{"formula": "Ag2AlBO4", "sg": "I-4", "xc": "vdW-DF3-opt2", "remark": "doubtful", "hole mass (harmonic mean over directions) [m_e]": 2.813}